{"compound": "α-cristobalite SiO2(101) slab bearing 4.9 single silanols (≡Si-OH) per square nanometer of surface", "system": "band of the bend of OH bonded to La and Si (the 2nd highest in wavenumber of 3 such; one mode per cell) at the reacting site before the step La-O-H* + Hf(NMe2)4 → La-O-Hf(NMe2)3* + HNMe2 (earlier: LaCp3 binds at O-H and loses Cp as CpH, then H2O replaces the grafted group's Cp with OH, releasing CpH (twice)), 1.6 nm² cell", "method": "rev-vdW-DF2", "remark": "such values missed their lab check in r2SCAN+rVV10; other bonds also changed, which the equation doesn't show", "harmonic vibrational wavenumber ν̃ [cm⁻¹]": 957}
{"compound": "aminated monoclinic HfO2(001) with surface densities of 3.8 bridging NH2/nm² and 3.8 bridging OH/nm²", "system": "band of the rock of NH2 bonded to two Hf (one mode per cell) at the reacting site after the step N-H* + MoO2Cl2 → N-MoO2Cl* + HCl, 1.1 nm² cell", "method": "DFT-PBEsol", "remark": "such values missed their lab check in r2SCAN+rVV10; the product may have lower forms", "harmonic vibrational wavenumber ν̃ [cm⁻¹]": 557}
{"compound": "Ge", "system": "(F_i–Si_Ge) defect complex, at the measured lattice, charge -1, C3v symmetry, local vibrational mode: the highest of 2, mainly a stretch of Si-F", "method": "RPBE", "remark": "the cell may be too small; may depend on the cell's size and k-points", "ω_harm [cm⁻¹]": 412}
{"compound": "Mo(110), with half a layer of O in threefold hollows (2×1)", "system": "band of the umbrella of CH3 bonded to Si (3 modes per cell) at the reacting site after the step SiMe3(NMe2) → SiMe3* + NMe2*, 1.1 nm² cell", "method": "r2SCAN+rVV10", "remark": "such values missed their lab check in r2SCAN+rVV10; the product may have lower forms", "intensity-weighted mean harmonic frequency [cm⁻¹]": 1269, "harmonic frequency of the deuterated isotopologue (D replacing H) [cm⁻¹]": 1000}
{"compound": "clean Ru(0001) surface", "system": "band of the symmetric Co-C stretch of CH bonded to two C and Co (one mode per cell) at the reacting site after the step CoCp(CO)2 → Co(C5H5)(CO)* + CO*, 1.0 nm² cell", "method": "r2SCAN+rVV10", "remark": "such values missed their lab check in r2SCAN+rVV10; the product may have lower forms", "harmonic vibrational wavenumber ν̃ [cm⁻¹]": 401, "harmonic frequency of the deuterated isotopologue (D replacing H) [cm⁻¹]": 386}
{"compound": "a-InGaZnO4 with 6.9 surface OH sites per nm²", "system": "loss peak (mostly the umbrella of CH3 bonded to C) in the infrared difference spectrum (after less before, reacting groups only, field normal to the surface, 20 cm-1 line width) of the step O-H* + O-SiH2(NHtBu)* → (O)2SiH2* + tBuNH2 (earlier: SiH2(NHtBu)2 binds at O-H and loses NHtBu as tBuNH2), 1.2 nm² cell", "method": "r2SCAN+rVV10", "remark": "such values missed their lab check in r2SCAN+rVV10; one small patch, and a learned potential made the glass; the product may have lower forms", "harmonic vibrational wavenumber ν̃ [cm⁻¹]": 1382}
{"compound": "4H-SiC", "system": "(O_i–Sc_Si) defect complex, 4H polytype, charge 0, Cs symmetry, local vibrational mode: the highest of 2, mainly a stretch of C-O", "method": "HSE06 at r2SCAN's lattice", "ω_harm [cm⁻¹]": 1291}
{"compound": "clean Ir(111) surface", "system": "band of the bend of CH bonded to two C and Ru (mixed with the C-C stretch of CH bonded to two C and Ru; the 4th highest in wavenumber of 6 such; 2 modes per cell) at the reacting site after the step RuCp2 → Ru(C5H5)* + C5H5*, 1.0 nm² cell", "method": "DFT-PBEsol", "remark": "such values missed their lab check in r2SCAN+rVV10; the product may have lower forms", "intensity-weighted mean harmonic frequency [cm⁻¹]": 992}
{"compound": "diamond cubic Si", "space_group": "Fd-3m", "system": "Sn on Si's site next to interstitial C, charge -1, Cs symmetry, local vibrational mode: the highest of 4 found about its light atoms", "method": "HSE06 at r2SCAN's lattice", "remark": "the defect has a further local mode, which wasn't calculated", "harmonic wavenumber for a supercell of 64 lattice sites with single-k-point sampling [cm⁻¹]": 1063}
{"compound": "hydroxylated (0001) surface of α-Al2O3 at a bridging OH coverage of 15.3 nm⁻²", "system": "band of the Ru-C stretch of C bonded to three C and Ru (mixed with the antisymmetric Ru-C stretch of CH bonded to two C and Ru; one mode per cell) at the reacting site after the step O-H* + Ru(EtCp)2 → O-Ru(EtCp)* + EtCpH, 1.4 nm² cell", "method": "rev-vdW-DF2", "remark": "such values missed their lab check in r2SCAN+rVV10; the product may have lower forms", "harmonic vibrational wavenumber ν̃ [cm⁻¹]": 438}
{"compound": "TiN(100) (bare)", "system": "band of the Ti-O stretch of O bonded to Mo and Ti (mixed with the Mo-O stretch of O bonded to Mo and Ti; the higher in wavenumber of 2 such; one mode per cell) at the reacting site after the step MoO2Cl2 → MoO2Cl* + Cl*, 1.2 nm² cell", "method": "rev-vdW-DF2", "remark": "such values missed their lab check in r2SCAN+rVV10; the product may have lower forms", "harmonic vibrational wavenumber ν̃ [cm⁻¹]": 419}
{"compound": "bixbyite Y2O3", "system": "(Va_Y–N_O) defect complex, charge 0, C1 symmetry, local vibrational mode: the only one, mainly a stretch of O-N", "method": "DFT-r2SCAN", "remark": "its lab check passed, but had no case like this", "ω_harm [cm⁻¹]": 1433, "harmonic frequency ω with nitrogen-15 substituted for the defect's nitrogen-14 atom [cm⁻¹]": 1407, "¹⁸O-labelled mode wavenumber in the harmonic approximation (label replacing one ¹⁶O at 1.26 Å from the N of the defect) [cm⁻¹]": 1397}
{"compound": "β-Si3N4(0001) with NH2 and NH coverages of 6.0 and 6.0 nm⁻²", "system": "gain peak (mostly the bend of NH bonded to two Si) in the infrared difference spectrum (after less before, reacting groups only, field normal to the surface, 20 cm-1 line width) of the step Mo(CO)6 → Mo(CO)5* + CO, 1.5 nm² cell", "method": "r2SCAN+rVV10", "remark": "such values missed their lab check in r2SCAN+rVV10; the product may have lower forms", "harmonic vibrational wavenumber ν̃ [cm⁻¹]": 1161}
{"compound": "zinc-blende InP", "space_group": "F-43m", "system": "O on P's site next to P on In's site, charge +3, C3v symmetry, local vibrational mode: the 2nd highest of 5 found about its light atoms, 2-fold degenerate", "method": "DFT-r2SCAN", "ω_harm [cm⁻¹]": 412, "harmonic wavenumber for a supercell of 64 lattice sites with single-k-point sampling [cm⁻¹]": 415, "harmonic vibrational frequency with ¹⁸O substituted for ¹⁶O at the defect O atom [cm⁻¹]": 410}
{"compound": "C", "space_group": "Fd-3m, #227", "system": "(C_i–Al_C) defect complex, charge -2, Cs symmetry, local vibrational mode: the highest of 5 found about its light atoms, mainly a stretch of C-C", "method": "DFT-r2SCAN", "remark": "the defect has a further local mode, which wasn't calculated", "ω_harm [cm⁻¹]": 1850, "harmonic frequency with ¹³C substituted for ¹²C at the defect C atom [cm⁻¹]": 1814, "harmonic vibrational frequency with carbon-13 substituted for carbon-12 at a neighboring site 1.32 Å from the defect's carbon atom [cm⁻¹]": 1819}
{"compound": "GaN", "system": "(Be_i–Zn_Ga) defect complex, charge +1, Cs symmetry, local vibrational mode: the highest of 7", "method": "HSE06 at r2SCAN's lattice", "ω_harm [cm⁻¹]": 896}